DFT-HSE06 run on V_Si near the SiO2/Si0.5Ge0.5(001) interface (Si0.5Ge0.5 pseudomorphic to Si), a-SiO2 side, 0.6 Å from interface 1, local coordination 1 Ge + 2 O + 1 Si (remark: one site in one model; its rebonding leaves an atom further out short of a bond; not converged with the cell's size; this method missed its lab check) finished: E(-1/-2) − E_V, with E_V of amorphous SiO2 = 4.66 eV, trap depth below the conduction band of amorphous SiO2, -1/-2 transition = 2.81 eV
DFT-HSE06 run on interstitial H near the interface of SiO2 on Si0.75Ge0.25(110) strained to Si, 9.5 Å into Si0.75Ge0.25 from interface 2, Si coordination 2 (charge +1) and 1 (charge -1) (remark: one site in one model; a metastable level; this method missed its lab check) finished: E(0/-1) − E_V, with E_V of amorphous SiO2 = 4.06 eV, trap depth below the conduction band of amorphous SiO2, 0/-1 transition = 3.42 eV